At the TASK on r²SCAN geometries level, GaAs:Cd (F-43m, N_Cd = 3.4×10²⁰ cm⁻³, 1.56% of Ga sites) (neutral dopants arranged periodically, fixed undoped r2SCAN cell, without spin-orbit interaction) (remark: the same calculation in HSE06 missed its lab check) shows a calculated change in the band gap on doping (between the host-like band edges) of -0.053 eV.
At the r²SCAN+rVV10 level, Bi-doped, O-deficient tetragonal HfO₂ (P42/nmc) with Bi on 12.5% of cation sites and compensating vacancies on 3.12% of O sites (zero stress, one Hf₂₈Bi₄O₆₂ special quasirandom structure (SQS)) (remark: not checked against measurements; the tetragonal cell is distorted, and is tetragonal only on average) shows a shortest edge of the pseudocubic cell of 5.109 Å, a middle edge of the pseudocubic cell of 5.113 Å and a longest edge of the pseudocubic cell of 5.197 Å.
At the rev-vdW-DF2 level, Ga in place of one Ti atom 4.2 Å below the Al-terminated γ-TiAl(110) surface (indices of the four-atom cell) shows a height of Ga above the clean surface's top atoms of -4.15 Å, a displacement of Ga from the lattice site of 0.01 Å, a distance from Ga to the nearest Ti of 2.69 Å, a distance from Ga to the nearest Al of 2.86 Å, a Bader charge of Ga of -0.88 e and a largest displacement of a host atom of 0.12 Å.
According to ωB97M-V//r²SCAN+rVV10, atomic F adsorbed on Si(100)-(2×1), with one F on each dimer atom (adsorbate density 0.85 nm^-2) (remark: not checked against measurements; a bond of the surface opens) has an adsorption energy (negative if bound) of -3.95 eV and an adsorption energy (against half a free F2 molecule) of -3.13 eV.